[r²SCAN] indium zinc oxide (amorphous, 2 In per 1 Zn), In atom (bonded to 5 O; 3.84 Å from the defect) at an O vacancy (charge +2; the missing O was bonded to 3 In; nearest metals In at 2.3 Å, In at 2.7 Å, In at 2.8 Å, Zn at 2.9 Å and Zn at 3.0 Å) (remark: such values missed their lab check, which had only other elements; a learned potential made the glass; includes a lasting rearrangement of the glass): QCC C_Q for In-115 = 340 MHz, electric field gradient asymmetry parameter = 0.39
[LAK on r2SCAN geometries] indium gallium oxide (amorphous, 3 In per 1 Ga), In atom (bonded to 6 O and 1 H; to 6 O without the defect; 2.37 Å from the defect) at interstitial H (charge -1; as H on metal; nearest metals Ga at 1.6 Å, In at 2.4 Å, In at 3.1 Å, In at 3.3 Å and Ga at 3.6 Å) (remark: such values missed their lab check, which had only other elements; a learned potential made the glass; usually not the lowest form at this charge; includes a lasting rearrangement of the glass): QCC C_Q for In-115 = -282 MHz
[LAK on r2SCAN geometries] amorphous multicomponent oxide with In, Ga and Zn cations in a mole ratio of 2:1:1, In atom (bonded to 5 O; 3.90 Å from the defect) at an O vacancy with one H 2.3 Å away (charge -1; as H on metal; the missing O was bonded to 1 In, 1 Ga and 1 Zn; the metals nearest to the vacant site are Ga at 1.6 Å, In at 1.8 Å, Zn at 2.6 Å, Zn at 2.9 Å and Ga at 3.4 Å) (remark: such values missed their lab check, which had only other elements; a learned potential made the glass; metals trap two of the electrons, and in HSE06 such forms are almost never as stable as charge +1): QCC C_Q for In-115 = -312 MHz
[HSE06 on r2SCAN geometries] indium zinc oxide (amorphous, 1 In per 1 Zn), In atom (bonded to 5 O; 3.63 Å from the defect) at an O vacancy (charge +2; the missing O was bonded to 4 In; nearest metals In at 2.2 Å, In at 2.3 Å, In at 2.4 Å, In at 2.8 Å and Zn at 3.2 Å) (remark: such values missed their lab check, which had only other elements; a learned potential made the glass): QCC C_Q for In-115 = 336 MHz